| formula | symmetry | case | functional | remark | surface energy γ [J m-2] | lab value |
|---|---|---|---|---|---|---|
| PbGeSSe | Pmn2₁, no. 31 | (100) face, film 4.1 angstroms in thickness | PBEsol | - | 0.25 | - |
| WMo2Si6 | C222 | (001) surface, 13.2 Å film | PET-OMAD-S+D3(BJ) (machine-learned potential) | - | 2.73 | - |
| rocksalt CdO | - | (001) face, film 21.2 angstroms in thickness | PBEsol | - | 0.68 | CdO (Fm-3m): mean surface energy 0.5 J/m² (rough surface enthalpy from heat of dissolution of powder, heat of solution calorimetry) |
| Mg₃Zn₂O₅ | C2/m, no. 12 | (100) face, film 4.3 angstroms in thickness | SevenNet-l3i5 (machine-learned potential) | - | 2.19 | - |
| Ta₂Se | P4/nmm, no. 129 | (100) face, film 5.0 angstroms in thickness | MACE-MPA-0 (machine-learned potential) | - | 1.75 | - |
| ThCr2Si2-type BaRh₂As₂ | I4/mmm, no. 139 | (101) face, film 3.8 angstroms in thickness | r2SCAN | - | 1.00 | - |
| TiWO₅ | Pmn2₁, no. 31 | (100) face, film 5.7 angstroms in thickness | PET-MAD-S 1.6 (machine-learned potential) | - | 0.68 | - |
| wolframite-type InVO₄ | P2/c, no. 13 | (010) face, film 17.2 angstroms in thickness | PBE | - | 0.45 | - |
| In2AsSb | P3m1 | (11-20) surface, 6.8 Å film | LDA | doubtful: it includes the strain energy of another functional's geometry | 0.51 | - |
| TaMoN₂ | P3̄m1, no. 164 | (101̄0) face, film 9.9 angstroms in thickness | PBEsol | - | 2.31 | - |
| TiVC2 | P4/mmm | (110) surface, 6.3 Å film | PBEsol | - | 1.56 | - |
| Ru₂Ni | P3̄m1, no. 164 | (112̄0) face, film 6.6 angstroms in thickness | PBEsol | - | 2.93 | - |
| BaCoNiAs₂ | I4̄m2, no. 119 | (100) face, film 8.1 angstroms in thickness | LDA | doubtful: it includes the strain energy of another functional's geometry | 0.89 | - |
| Mn₄Cu | R3̄m, no. 166 | (101̄1) face, film 8.5 angstroms in thickness | PET-OMat-S (machine-learned potential) | - | 2.38 | - |
| Nb₂CN | P3m1, no. 156 | (112̄0) face, film 4.9 angstroms in thickness | PBE | doubtful: it includes the strain energy of another functional's geometry | 1.38 | - |
| ZrTiCoSi2 | I-4m2 | (100) surface, 7.5 Å film | revPBE | doubtful: it includes the strain energy of another functional's geometry | 1.71 | - |